First-principles data

Calculations on N [C2/c] with LDA (remark: doubtful) yield a hole mass (harmonic mean over directions) of 5.252 m_e.
Calculations on Nb4Se3S5 [Cm] (Cm configuration, 50% heteroatomic pairs) with PET-MAD-S 1.6 (machine-learned potential) (remark: doubtful: it includes the strain energy of another functional's geometry) yield a formation energy of -1.11 eV/atom.
With r²SCAN+rVV10, we obtain for CuAl2-type FeSn2 a theoretical band gap of 0.00 eV.
Calculations on ZrNbSi2Sb2 [P4mm] with PBEsol yield an elastic constant C33 of 241.5 GPa, an elastic constant C44 of 113.8 GPa, a Poisson's ratio (Hill average) of 0.201, a longitudinal speed of sound in a polycrystal of 6.072 km/s, a transverse speed of sound in a polycrystal of 3.715 km/s and an elastic Debye temperature of 459.2 K.